{"compound": "initially bare Si(100), with buckled dimers (p(2×2)), after adsorbing 0.8 S per nm²", "system": "1.18 nm² cell", "method": "RPBE//r2SCAN+rVV10", "remark": "r2SCAN+rVV10 missed its lab check on level shifts", "E_vac(modified) − E_vac(unmodified), each relative to the potential deep in the slab [eV]": 0.06}
{"compound": "tetragonal SrTiO3(001) with a SrO top layer, originally bare, after O-to-F substitution of 5.0 O per nm² at 2 F per replaced O", "system": "1.21 nm² slab cell", "method": "RPBE//r2SCAN+rVV10", "remark": "a rebuilt layer, which a real surface needn't reach", "E_vac(modified) − E_vac(unmodified), each relative to the potential deep in the slab [eV]": 1.98}
{"compound": "initially unpassivated, dimerized germanium (100) in the buckled p(2×2) structure, after adsorbing 1.6 iodine atoms per nm²", "system": "1.28 nm² slab cell", "method": "rev-vdW-DF2//r2SCAN+rVV10", "remark": "r2SCAN+rVV10 missed its lab check on level shifts", "E_vac(modified) − E_vac(unmodified), each relative to the potential deep in the slab [eV]": 0.39}